Calculations on Al2BeO6Si [Pnma] with r2SCAN+rVV10 yield a magnetization M of 0.00 μB per atom. Calculations on Li3N2Y [Ia-3] with HSE06 hybrid DFT yield a magnetization M of 0.00 μB per atom. With r2SCAN meta-GGA, we obtain for Nb2Ga2GeSi [Amm2] a magnetization M of 0.00 μB per atom. Calculations on Ba8Zr3TiSe2S14 [C2/m] with vdW-DF3-opt2 yield a magnetization M of 0.00 μB per atom. Calculations on Al15Lu17O48 [R-3] with r2SCAN meta-GGA yield a magnetization M of 0.00 μB per atom. Calculations on As6KTe2Th3Y4 [P2/m] with r2SCAN meta-GGA yield a magnetization M of 0.00 μB per atom. Calculations on Ag2CsI3 [Cmcm] with r2SCAN+rVV10 yield a magnetization M of 0.00 μB per atom. Calculations on SV [P2/c] with r2SCAN+rVV10 yield a magnetization M of 0.00 μB per atom. With r2SCAN meta-GGA, we obtain for Ti7Pd11In2 [I4/mmm] (remark: the magnetic order is undecided) a magnetization M of 0.00 μB per atom. With HSE06+D3, we obtain for CdHg2S2Se [Cmc21] a magnetization M of 0.00 μB per atom. With HSE06 hybrid DFT, we obtain for La4RuW5O24 [P1] (remark: the magnetic order is undecided) a magnetization M of 0.06 μB per atom. Calculations on GdCu8Cd3GaGe3Te4Se12 [Pm] with r2SCAN meta-GGA (remark: the magnetic order is undecided) yield a magnetization M of 0.22 μB per atom. With r2SCAN meta-GGA, we obtain for SrSi4O9 [P-6c2] a magnetization M of 0.00 μB per atom. Calculations on GaIr2 [Pm] with r2SCAN meta-GGA yield a magnetization M of 0.00 μB per atom. Calculations on MoW7 [R-3m] with r2SCAN meta-GGA yield a magnetization M of 0.00 μB per atom. Calculations on Al3ReZr2 [P63/mmc] with r2SCAN meta-GGA yield a magnetization M of 0.00 μB per atom.